First-principles data

Crystal  Symmetry  System  Theory  Remark  Result
ordered Sn0.5Si0.5C  No. 115  (110) in-plane biaxial strain of +1.5%  DFT-PBEsol  -  V/N 13 Å³ per atom
ordered Si1.5Ge1.5N4  No. 5  -  PET-MAD-S 1.6 (machine-learned potential)  without LO-TO splitting  highest phonon wavenumber at q = 0 (without LO–TO splitting) 929 cm-1
gallium aluminum indium phosphide GaAlInP3  No. 1  -  DFT-PBEsol  -  E_form -0.4 eV per atom
AgBiPCl  No. 31  +1.5% strain along the [100] axis, no transverse cell relaxation  PBE0  -  computed minimum direct energy gap 1.568 eV
niobium vanadium nitride Nb2VN3  No. 71  external pressure of 3 GPa  WC  -  N(E) within ~0.2 eV of E_F 0.590 states/eV per atom; spin polarization near the Fermi level 16.44 %; maximum local spin moment 0.785 μB
Pb2STe  P3m1  -  DFT-PBEsol  doubtful: the gap is so narrow that the bands may be crossed or inverted  computed energy band gap 0.1 eV
cobalt nickel silicide Co3NiSi8  No. 221  -  AM05  -  N(E) within ~0.4 eV of E_F 0.291 states/eV per atom
sodium silver oxide NaAgO  No. 111  -  DFT (LDA)  doubtful: it includes the strain energy of another functional's geometry  E_form -0.7 eV per atom